formula; system; method; remark; 0 K thermochemical limit for the reaction [eV]
gas-phase dissociative electron attachment e⁻ + TaF4(OiPr) → TaF4 + OiPr⁻; -; r2SCAN-D4//ωB97X-D3(BJ); not checked against measurements; 2.97
gas-phase dissociative electron attachment e⁻ + Rh(OMe)2 → Rh(OMe) + OCH3⁻; -; CCSD(T)//ωB97X-D3(BJ); not checked against measurements; 1.76
gas-phase ion-pair formation e⁻ + WOCl4(NHMe2) → WCl4(NHMe2)⁺ + O⁻ + e⁻; -; r2SCAN-D4//ωB97X-D3(BJ); not checked against measurements; 11.80
gas-phase dissociative electron attachment e⁻ + EtNH2 → CH2NH2 + CH3⁻; parent molecule: ethylamine; r2SCAN-D4//ωB97X-D3(BJ); not checked against measurements; 3.25
the gas-phase dissociative ionization e⁻ + AsCl2(OtBu) → AsCl(OtBu)⁺ + Cl + 2 e⁻; -; PBE0-D3(BJ)//ωB97X-D3(BJ); not checked against measurements; 10.75
dissociative (e,2e) reaction of gas-phase RhOI leading to neutral RhI and the O⁺ ion; -; ωB97M-V//ωB97X-D3(BJ); not checked against measurements; 17.21
gas-phase dissociative electron attachment e⁻ + ZnEt(OEt) → ZnEt⁻ + OEt; -; CCSD(T)//ωB97X-D3(BJ); "not checked against measurements; a structure keeps a stray imaginary mode"; 3.05
gas-phase ion-pair formation e⁻ + AlMeI2 → AlI2⁻ + CH3⁺ + e⁻; -; ωB97M-V//ωB97X-D3(BJ); not checked against measurements; 10.46